{"formula": "amorphous SiO2 grafted with 4.1 Si-CH3 per nm²", "case": "one impact of a neutral 25 eV Ar atom, incidence 0° from the normal, target 0.1 Å from the centre of the widest open gap between the top atoms, straight path 1.83 Å from O located 1.7 Å below the top and 1.53 Å from O located 2.5 Å below the top, T_slab = 0 K", "xc": "RPBE molecular dynamics", "remark": "not checked against measurements; one trajectory, not a mean; a learned potential made the glass", "greatest depth of the Ar (below the host's highest atom, negative above it) [Å]": 3.07, "greatest recoil energy of any of the slab's atoms [eV]": 4.10}
{"formula": "HfO2(-111) (monoclinic, hydroxylated, terminal OH 2.3/nm², bridging OH 2.3/nm²)", "case": "band of the Mo-O stretch of O bonded to Hf and Mo (one mode per cell) at the reacting site after the step O-MoF5* + H2O → O-MoF4(OH)* + HF (earlier: MoF6 binds at O-H and loses F as HF), cell area 1.3 nm²", "xc": "r²SCAN+rVV10", "remark": "not checked against measurements; other bonds also changed, which the equation doesn't show; the product may have lower forms", "infrared intensity (per cell, field normal to the surface) [km/mol]": 1.1}
{"formula": "substrate-free film of 3 cation planes cut parallel to (110) from a halite-type GaN crystal (Fm-3m)", "case": "unpassivated", "xc": "r²SCAN+rVV10", "remark": "not checked against measurements; unsure, as the film's gap is nearly or fully closed in r2SCAN+rVV10; it may have no barrier to the lower form; only metastable", "energy above the lowest structure found for this film [meV per cation]": 679}
{"formula": "ordered Hf0.5Zr0.5O2", "sg": "Pc", "case": "Al at the Hf position complexed with Y at the Zr position, polar orthorhombic phase, Hf and Zr in alternate (001) planes, charge -1, spin 1/2, about C1 symmetry, nucleus: Zr with 7 O at 2.00 to 2.31 Å, 3.2 Å from the atom with the most spin", "xc": "r²SCAN on HSE06 geometries", "remark": "this charge is never the stable one", "quadrupole coupling eQVzz/h of ⁹¹Zr [MHz]": 45.3, "net spin on the atom (in its Voronoi cell) [electrons]": -0.003}